Simulation summary

Crystal, System, Method, Remark, Result
c-boron nitride, "complex formed by a H interstitial defect and C substituting for B, charge +1, C3v symmetry, local vibrational mode: the only one, mainly a stretch of N-H", HSE06 at r2SCAN's lattice, "rough, as the stretch pulls hard on its neighbours", harmonic frequency calculated in the 96-atom host supercell with one k-point 2827 cm-1
Si(100)-(2×1)-H phase with all dimers doubly occupied as H–Si–Si–H, "band of the rock of CH3 bonded to Al (the highest in wavenumber of 3 such; one mode per cell) at the reacting site after the step Si-H* + AlMe3 → Si-AlMe2* + CH4, A_cell = 1.2 nm²", rev-vdW-DF2, the product may have lower forms, harmonic vibrational frequency 716 cm-1
hydroxylated α-Al2O3(0001) (15.3 bridging OH/nm²), "band of the bend of OH bonded to two Al (mixed with the rock of CH3 bonded to Si; the lower in wavenumber of 2 such; 2 modes per cell) at the reacting site after the step O-H* + SiMe2(NMe2)2 → O-SiMe2(NMe2)* + HNMe2, A_cell = 1.4 nm²", GGA-PBEsol, "such values missed their lab check in r2SCAN+rVV10; the product may have lower forms; less sure, as it couples to atoms that were held", intensity-weighted harmonic frequency ΣI_iω_i/ΣI_i 813 cm-1
alpha-cristobalite SiO2 (101) surface carrying 4.9 × 10¹⁴ single silanols/cm², "band of the O-H stretch of OH bonded to Si (the lower in wavenumber of 2 such; one mode per cell) at the reacting site after the step O-H* + SiH2I2 → O-SiH2I* + HI, A_cell = 1.6 nm²", r2SCAN+rVV10, such values missed their lab check in r2SCAN+rVV10; the product may have lower forms, harmonic vibrational frequency 3694 cm-1; band position with Morse anharmonic correction 3490 cm-1; harmonic frequency with H replaced by D 2691 cm-1
hydroxylated (-111) surface of monoclinic HfO2 with 2.3 terminal OH/nm² and 2.3 bridging OH/nm², "gain peak (mostly the O-H stretch of OH bonded to two Hf) in the infrared difference spectrum (after less before, reacting groups only, field normal to the surface, 20 cm-1 line width) of the step O-H* + HfCl4 → O-HfCl3* + HCl, A_cell = 1.3 nm²", r2SCAN+rVV10, such values missed their lab check in r2SCAN+rVV10; the product may have lower forms, harmonic vibrational frequency 3786 cm-1
"Ge(100)-(2×1), with one OH and one H on each dimer, and every OH on the same side of the row", "band of the bend of OH bonded to Ge (3 modes per cell) at the reacting site before the step O-H* + Hf(NEtMe)4 → O-Hf(NEtMe)3* + HNEtMe, 1.3 nm² cell", GGA-PBEsol, -, intensity-weighted harmonic frequency ΣI_iω_i/ΣI_i 911 cm-1
amorphous Si3N4 with 4.3 F and 4.3 NH per nm², "band of the Si-F stretch of F bonded to Si (the lower in wavenumber of 2 such; 4 modes per cell), 1.2 nm² cell", r2SCAN+rVV10, "such values missed their lab check in r2SCAN+rVV10; one small patch, and a learned potential made the glass; less sure, as it couples to atoms that were held", intensity-weighted harmonic frequency ΣI_iω_i/ΣI_i 874 cm-1; harmonic frequency with H replaced by D 881 cm-1
hafnon (hafnium(IV) silicate), "complex formed by the O vacancy and a Si-on-Hf antisite, charge +2, Cs symmetry, local vibrational mode: the 5th highest of 5, mostly of atoms other than the defect's Si, in a phonon gap", r²SCAN, "its lab check passed, but had no case like this; may lie within the host's longitudinal optical band", harmonic frequency 700 cm-1; wavenumber ν̃ in the harmonic approximation (Si-30 replacing Si-28 on the defect's Si site) 699 cm-1
H-terminated Si0.5Ge0.5(100)-(2×1) (one H per dimer atom), "band of the Ge-H stretch of GeH bonded to Ge and two Si (one mode per cell) at the reacting site before the step Si-H* + MoO2Cl2 → Si-MoO2Cl* + HCl, A_cell = 1.2 nm²", rev-vdW-DF2, one random arrangement of the alloy, harmonic vibrational frequency 1973 cm-1
gaseous Ge(NH2)⁻, "triplet, anion of: amidogermanium", ωB97X-D3(BJ), -, harmonic wavenumber of normal mode 1 of 6 in order of increasing frequency 508 cm-1; harmonic wavenumber of normal mode 2 of 6 in order of increasing frequency 575 cm-1; harmonic wavenumber of normal mode 3 of 6 in order of increasing frequency 740 cm-1; harmonic wavenumber of normal mode 4 of 6 in order of increasing frequency 1557 cm-1; harmonic wavenumber of normal mode 5 of 6 in order of increasing frequency 3501 cm-1; harmonic wavenumber of normal mode 6 of 6 in order of increasing frequency 3588 cm-1
gaseous AlFBr⁺, "singlet, cation of: bromofluoroaluminium", ωB97X-D3(BJ), -, harmonic wavenumber of normal mode 1 of 4 in order of increasing frequency 159 cm-1; harmonic wavenumber of normal mode 2 of 4 in order of increasing frequency 160 cm-1; harmonic wavenumber of normal mode 3 of 4 in order of increasing frequency 422 cm-1; harmonic wavenumber of normal mode 4 of 4 in order of increasing frequency 1023 cm-1
gaseous ZrF(OH)⁻, "doublet, anion of: fluoro(hydroxo)zirconium", ωB97X-D3(BJ), -, harmonic wavenumber of normal mode 1 of 6 in order of increasing frequency 42 cm-1; harmonic wavenumber of normal mode 2 of 6 in order of increasing frequency 303 cm-1; harmonic wavenumber of normal mode 3 of 6 in order of increasing frequency 318 cm-1; harmonic wavenumber of normal mode 4 of 6 in order of increasing frequency 545 cm-1; harmonic wavenumber of normal mode 5 of 6 in order of increasing frequency 610 cm-1; harmonic wavenumber of normal mode 6 of 6 in order of increasing frequency 4037 cm-1